DFT results

Crystal	Symmetry	Functional	Density [g/cm³]	Mean distance to the nearest neighbour [Å]	Lattice constant a [Å]	Lattice constant b [Å]	Lattice constant c [Å]	Mean distance from Si to its 9 nearest neighbours [Å]
HfNbPt2Si2	Pmn21	r²SCAN	12.78	2.520	3.845	6.510	7.452	2.625